Computed values

Q: What does MACE-MPA-0+D3(BJ) (machine-learned potential) give for C substituting for O (site 1 of 2) in ZnTa2O6 (P42/mnm) (1 in 24)?
A: The substitution energy is 7.14 eV.